Pb3SnTi2O9 [Cmmm, orthorhombic] was studied in MACE-MPA-0 (machine-learned potential), where its volume equals 13 Å^3/atom.

Within DFT-PBEsol, trirutile Li2TiF6 (-4.5% biaxial (001) strain at constant perpendicular cell length) is found to have a strain energy of 20.75 meV atom⁻¹ and an avg. in-plane stress (+ = tension) of -7.760 GPa.

Within optB88-vdW, CuBiTeCl2 [Cmcm, orthorhombic] (remark: without LO-TO splitting) is found to have a highest phonon wavenumber at q = 0 (without LO–TO splitting) of 276 cm⁻¹.

Within RPBE, MgC2 [C2/c] (remark: without LO-TO splitting) is found to have a highest phonon wavenumber at q = 0 (without LO–TO splitting) of 1872 cm⁻¹.

Within PET-OMat-S (machine-learned potential), ordered Zr0.25Ti0.75Si0.75Ge0.25 [Pm, monoclinic] is found to have a polycrystalline shear modulus in the Voigt-Reuss-Hill approximation of 78.42 GPa, an E_Hill of 197.7 GPa, a Poisson's ratio (Hill) of 0.261, a longitudinal wave velocity of the polycrystalline aggregate of 6.907 km/s, a polycrystalline transverse sound velocity of 3.930 km/s and a Debye temperature from elastic wave velocities of 516.0 K.

ordered AlTe0.25Se0.5S0.25 [P3m1, trigonal] (applied [1-100]–[11-20] shear of +1.5%) was studied in DFT-HSE06, where its calculated E_gap equals 1.1 eV.

Within PBE0@PBE, ordered Cd0.5Hg0.25Zn0.25S [P3m1, trigonal] (in the Cd2HgZnSe4 lattice) is found to have a calculated min. direct gap of 1.921 eV.

ordered Sn0.25Ge0.75 [P-3m1, trigonal] (ε_biax = +3% in the (0001) plane) was studied in GFN1-xTB (tight binding) (remark: without LO-TO splitting), where its highest phonon wavenumber at q = 0 (without LO–TO splitting) equals 241 cm⁻¹.